First-principles data

## WMoS4 in No. 187, Sb incorporated on the S sublattice (next to 3 W), sublattice concentration 1/16
SevenNet-l3i5 (machine-learned potential) results
remark: doubtful: it includes the strain energy of another functional's geometry
ΔE_sub: 2.03 eV

## Na2Pt in No. 63, Au incorporated on the Pt sublattice, biaxial ε∥ = +1.5% on (10-10), doping level 1/8
DFT (PBE) results
ΔE_sub: -0.95 eV

## MnB2 in No. 191, Ti incorporated on the Mn sublattice, sublattice concentration 1/8
DFT (PBE) results
remark: not the ground state
ΔE_sub: -1.88 eV

## WSSe, N substituting for S in a sheet, 1 in 12
PET-OMat-S (machine-learned potential) results
ΔE_sub: 1.57 eV

## Hf2ZrTi2N5 in No. 160, Ta incorporated on the Zr sublattice, sublattice concentration 1/4
DFT (r2SCAN) results
remark: doubtful: it includes the strain energy of another functional's geometry
ΔE_sub: 1.74 eV

## hexagonal Li3P in P63/mmc, Se substituting for P, 1 in 6
PBE+D3(BJ) results
remark: doubtful: it includes the strain energy of another functional's geometry
ΔE_sub: -0.28 eV

## W3MoO12 in No. 75, Ta incorporated on the W sublattice (site 1 of 3), sublattice concentration 1/6
DFT (r2SCAN) results
remark: doubtful: it includes the strain energy of another functional's geometry
ΔE_sub: -0.66 eV

## HfZrGe2O8 in No. 82, Si incorporated on the Ge sublattice (site 2 of 2), sublattice concentration 1/4
DFT (PBE) results
remark: doubtful: it includes the strain energy of another functional's geometry
ΔE_sub: -3.14 eV

## Hg2ZnTe3 in C2, Cd substituting for Hg, 1 in 8
DFT (PBEsol) results
remark: doubtful: it includes the strain energy of another functional's geometry
ΔE_sub: -0.43 eV

## Mg2Zn3O5 in No. 160, Ga incorporated on the Zn sublattice (site 2 of 3), sublattice concentration 1/9
BLYP results
remark: doubtful: it includes the strain energy of another functional's geometry
ΔE_sub: 0.50 eV

## alpha-Mg3Sb2, Li incorporated on the Mg sublattice (7-fold site), sublattice concentration 1/18
PET-MAD-S 1.6 (machine-learned potential) results
ΔE_sub: -0.11 eV

## InAlSb2 in No. 115, Ge incorporated on the Sb sublattice, sublattice concentration 1/16
DFT (PBEsol) results
ΔE_sub: 0.64 eV

## PdAu in No. 166, Ag incorporated on the Au sublattice, sublattice concentration 1/16
PET-OMat-S (machine-learned potential) results
ΔE_sub: -0.03 eV

## A15 V3Si, Hf incorporated on the vanadium sublattice, sublattice concentration 1/24
DFT (r2SCAN) results
ΔE_sub: 1.14 eV

## CsO in No. 71, S incorporated on the O sublattice, sublattice concentration 1/16
PW91 results
remark: doubtful: it includes the strain energy of another functional's geometry
ΔE_sub: 0.09 eV

## HfSiSe in P4/nmm, C substituting for Se, under -1% of biaxial strain in the (001) plane, 1 in 16
MACE-MPA-0 (machine-learned potential) results
ΔE_sub: 3.10 eV